Simulation summary

## gaseous SiCl(OSiH3), name: chloro(siloxo)silicon
G0W0@ωB97X-D3(BJ)//ωB97X-D3(BJ) results
remark: not checked against measurements
IE of occupied level 11, numbered from the top with degenerate levels merged: 25.1 eV
IE of occupied level 12, numbered from the top with degenerate levels merged: 31.3 eV